a-InGaZnO4, Zn atom (bonded to 4 O and 1 H; to 4 O without the defect; 1.83 Å from the defect) at interstitial H (charge -1; as H on metal; nearest metals Ga at 1.6 Å, Zn at 1.8 Å, Ga at 2.9 Å, In at 3.0 Å and Ga at 3.2 Å) by DFT (r2SCAN) (remark: such values missed their lab check; a learned potential made the glass; usually not the lowest form at this charge; the sign means little, as η is near 1) => ⁶⁷Zn quadrupole coupling constant (C_Q) -19.3 MHz, asymmetry η_Q of the quadrupole coupling tensor 0.99